Computed values

Ar/graphene (single atom, free-standing sheet, C₆-ring vacancy with its 6 edge atoms replaced by O) by rev-vdW-DF2 on r²SCAN+rVV10 geometries (remark: r2SCAN+rVV10 missed its lab check on the few such cases measured; partly strain, at r2SCAN+rVV10's lattice constant) => E_TS − E_sheet − E_gas for permeation 0.41 eV, ΔE‡ for passage through the sheet from the physisorption well 0.52 eV
lone H2O molecule on substrate-free graphene with a C6 ring vacancy whose 6 perimeter carbon sites are occupied by nitrogen by RPBE-D3(0) on r²SCAN+rVV10 geometries (remark: r2SCAN+rVV10 missed its lab check on the few such cases measured; may not be converged; one such state, which may not be the lowest) => energy relative to the free gas (dissociated and chemisorbed) 0.337 eV
free-standing h-BN monolayer with one O2 molecule on it and a four-atom pore (one N and its three neighbours removed) whose 6 edge atoms are replaced by O by HSE06-D3(BJ) on r²SCAN+rVV10 geometries (remark: r2SCAN+rVV10 missed its lab check on the few such cases measured; partly strain, at r2SCAN+rVV10's lattice constant) => E_TS − E_sheet − E_gas for permeation 0.57 eV, ΔE‡ for passage through the sheet from the physisorption well 0.66 eV
one He atom on free-standing graphene with a divacancy whose 4 rim atoms are replaced by N by rev-vdW-DF2 on r²SCAN+rVV10 geometries (remark: r2SCAN+rVV10 missed its lab check on the few such cases measured; partly strain, at r2SCAN+rVV10's lattice constant) => E_TS − E_sheet − E_gas for permeation 1.66 eV, ΔE‡ for passage through the sheet from the physisorption well 1.69 eV
one HCl molecule on free-standing pristine hexagonal bilayer SiO2 by rev-vdW-DF2 on r²SCAN+rVV10 geometries (remark: r2SCAN+rVV10 missed its lab check on the few such cases measured; partly strain, at r2SCAN+rVV10's lattice constant) => E_TS − E_sheet − E_gas for permeation 1.40 eV, ΔE‡ for passage through the sheet from the physisorption well 1.58 eV, barrier E_b from the well in the pore to the highest-energy point of the transit 1.32 eV